First-principles data

compound, symmetry, case, method, result
alpha-sodium disulfide, -, "ε_biax = +2.4% in the (0001) plane, all other strains zero", DFT (PBE), average nearest-neighbor distance 2.551 angstrom; shortest center-to-vertex distance in the Na coordination polyhedron 2.913 angstrom; longest center-to-vertex distance in the Na coordination polyhedron 3.008 angstrom
TlGaTe2 (thallium gallium telluride), I4/mcm, at the lattice parameters of TlInTe2, DFT (r2SCAN), average nearest-neighbor distance 2.928 angstrom; average distance from the Ga site to its 4 nearest neighbors 2.690 angstrom
As4Ga3AlN8, P-4, on the lattice of In4Ga3AlN8, DFT (PBE), average nearest-neighbor distance 1.969 angstrom; average distance from the As site to its 4 nearest neighbors 2.169 angstrom
Sc3Y2GaN6, R3, at the lattice parameters of Sc3In2GaN6, DFT (PBE), average nearest-neighbor distance 2.061 angstrom; average distance from the Y site to its 4 nearest neighbors 2.236 angstrom
WO2, P42/mnm, on the lattice of GeO2, DFT (PBEsol), average nearest-neighbor distance 1.846 angstrom; average distance from the W site to its 6 nearest neighbors 1.903 angstrom
Hg6SSe5, P3m1, at the lattice parameters of Cd6SSe5, DFT (PBEsol), average nearest-neighbor distance 2.604 angstrom; average distance from the Hg site to its 4 nearest neighbors 2.616 angstrom
Zn3CdBr8, -, 2D sheet, DFT (r2SCAN), average nearest-neighbor distance 2.646 angstrom; thickness excluding van der Waals radii 3.012 angstrom; unit cell dimension a 7.648 angstrom; average distance from the Cd site to its 6 nearest neighbors 2.754 angstrom
Nb2MoReSeS7, -, "2D sheet, biaxial in-plane strain ε = +1.5%", DFT (PBEsol), average nearest-neighbor distance 2.420 angstrom; thickness excluding van der Waals radii 3.290 angstrom; shortest center-to-vertex distance in the Re coordination polyhedron 2.360 angstrom; longest center-to-vertex distance in the Re coordination polyhedron 2.489 angstrom
Ag3Cl2Br, P-6m2, on the lattice of Na3Cl2Br, DFT (PBE), average nearest-neighbor distance 2.895 angstrom; average distance from the Ag site to its 6 nearest neighbors 2.917 angstrom
Ti3SnSe8, -, "sheet, -1% biaxial strain in its plane", DFT (PBEsol), average nearest-neighbor distance 2.556 angstrom; thickness excluding van der Waals radii 3.158 angstrom; shortest center-to-vertex distance in the Ti coordination polyhedron 2.545 angstrom; longest center-to-vertex distance in the Ti coordination polyhedron 2.546 angstrom
NaLaTi2O6 (sodium lanthanum titanate), P4/mmm, applied [100]–[001] shear of +1.8%, DFT (PBE), average nearest-neighbor distance 2.095 angstrom; shortest center-to-vertex distance in the Ti coordination polyhedron 1.894 angstrom; longest center-to-vertex distance in the Ti coordination polyhedron 2.042 angstrom
GaAlP2, R3m, at the lattice parameters of GaAlAs2, DFT (r2SCAN), average nearest-neighbor distance 2.455 angstrom; average distance from the P site to its 4 nearest neighbors 2.457 angstrom
FeNiSi2O6, R-3, "ε_biax = +2% in the (0001) plane, all other strains zero", DFT (PBE), average nearest-neighbor distance 1.717 angstrom; shortest center-to-vertex distance in the Ni coordination polyhedron 2.162 angstrom; longest center-to-vertex distance in the Ni coordination polyhedron 2.162 angstrom
CuBS2, I-42d, "+1% biaxial strain in the (001) plane, other dimensions held", DFT (PBEsol), average nearest-neighbor distance 2.026 angstrom; shortest center-to-vertex distance in the S coordination polyhedron 1.949 angstrom; longest center-to-vertex distance in the S coordination polyhedron 1.949 angstrom
Hf2TiCN2, Imm2, "ε_biax = +2.25% in the (001) plane, all other strains zero", DFT (r2SCAN), average nearest-neighbor distance 2.235 angstrom; shortest center-to-vertex distance in the N coordination polyhedron 2.241 angstrom; longest center-to-vertex distance in the N coordination polyhedron 2.303 angstrom
Cr2Te3 (chromium(III) telluride), R-3, "ε_biax = +1% in the (11-20) plane, all other strains zero", DFT (PBEsol), average nearest-neighbor distance 2.693 angstrom; shortest center-to-vertex distance in the Cr coordination polyhedron 2.686 angstrom; longest center-to-vertex distance in the Cr coordination polyhedron 3.100 angstrom
LiCo6B4, P-6m2, at the lattice parameters of LiCo6P4, DFT (PBE), average nearest-neighbor distance 2.205 angstrom; d_avg (B site to first-shell neighbours) 2.153 angstrom
Ge3Si3N8, Cc, +3% shear strain between [010] and [001], DFT (PBEsol), average nearest-neighbor distance 1.769 angstrom; shortest center-to-vertex distance in the Si coordination polyhedron 1.737 angstrom; longest center-to-vertex distance in the Si coordination polyhedron 1.789 angstrom
InAlN2, R3m, at the lattice parameters of GaAlN2, DFT (PBE), average nearest-neighbor distance 1.863 angstrom; average distance from the In site to its 4 nearest neighbors 2.030 angstrom
CuPd5P2As2, Fmm2, "+2.4% biaxial strain in the (010) plane, other dimensions held", DFT (PBEsol), average nearest-neighbor distance 2.412 angstrom; shortest center-to-vertex distance in the Cu coordination polyhedron 2.392 angstrom; longest center-to-vertex distance in the Cu coordination polyhedron 2.920 angstrom
BaSrHfTiO6, P4/nmm, at the lattice parameters of BaSrHfZrO6, DFT (PBEsol), average nearest-neighbor distance 2.198 angstrom; average distance from the Ti site to its 6 nearest neighbors 2.040 angstrom
4Hb-TaSe2, P63/mmc, "-3.6% biaxial strain in the (0001) plane, other dimensions held", PBE+D3(BJ), average nearest-neighbor distance 2.569 angstrom; shortest center-to-vertex distance in the Ta coordination polyhedron 2.566 angstrom; longest center-to-vertex distance in the Ta coordination polyhedron 2.572 angstrom
monoclinic LiYO2, -, "ε_biax = +2.4% in the (001) plane, all other strains zero", DFT (PBE), average nearest-neighbor distance 2.035 angstrom; shortest center-to-vertex distance in the Li coordination polyhedron 1.939 angstrom; longest center-to-vertex distance in the Li coordination polyhedron 2.033 angstrom
AuIn2Sn2, Aea2, "ε_biax = +4.5% in the (001) plane, all other strains zero", DFT (PBEsol), average nearest-neighbor distance 2.897 angstrom; shortest center-to-vertex distance in the In coordination polyhedron 2.904 angstrom; longest center-to-vertex distance in the In coordination polyhedron 3.581 angstrom
MgCd7Se3Te5, Cm, "uniaxial strain ∥ [010]: +1%, transverse dimensions constant", DFT (PBE), average nearest-neighbor distance 2.756 angstrom; shortest center-to-vertex distance in the Mg coordination polyhedron 2.674 angstrom; longest center-to-vertex distance in the Mg coordination polyhedron 2.865 angstrom
LaYCr2O6, R3, "uniaxial strain ∥ [0001]: +2%, transverse dimensions constant", DFT (PBE), average nearest-neighbor distance 2.055 angstrom; shortest center-to-vertex distance in the Cr coordination polyhedron 1.984 angstrom; longest center-to-vertex distance in the Cr coordination polyhedron 2.011 angstrom
HfTiNbN3, P-3m1, "+3% uniaxial strain along [0001], other dimensions held", DFT (r2SCAN), average nearest-neighbor distance 2.200 angstrom; shortest center-to-vertex distance in the N coordination polyhedron 2.128 angstrom; longest center-to-vertex distance in the N coordination polyhedron 2.262 angstrom
VRuSi, F-43m, at the lattice parameters of VNiSi, DFT (PBEsol), average nearest-neighbor distance 2.347 angstrom; average distance from the Ru site to its 8 nearest neighbors 2.347 angstrom
CoNiF4, P21/c, "uniaxial strain ∥ [010]: -2.25%, transverse dimensions constant", DFT (PBEsol), average nearest-neighbor distance 1.965 angstrom; shortest center-to-vertex distance in the Ni coordination polyhedron 1.972 angstrom; longest center-to-vertex distance in the Ni coordination polyhedron 1.989 angstrom
PtNiTe2, R3m, "ε_biax = +2.25% in the (0001) plane, all other strains zero", PBE+D3(BJ), average nearest-neighbor distance 2.569 angstrom; shortest center-to-vertex distance in the Pt coordination polyhedron 2.622 angstrom; longest center-to-vertex distance in the Pt coordination polyhedron 2.635 angstrom
WHfTe4, P-6m2, on the lattice of WReTe4, rev-vdW-DF2, average nearest-neighbor distance 2.793 angstrom; average distance from the Hf site to its 6 nearest neighbors 2.844 angstrom
SiSn, Cm, "ε_biax = +1.5% in the (001) plane, all other strains zero", DFT (r2SCAN), average nearest-neighbor distance 2.518 angstrom; shortest center-to-vertex distance in the Si coordination polyhedron 2.377 angstrom; longest center-to-vertex distance in the Si coordination polyhedron 2.635 angstrom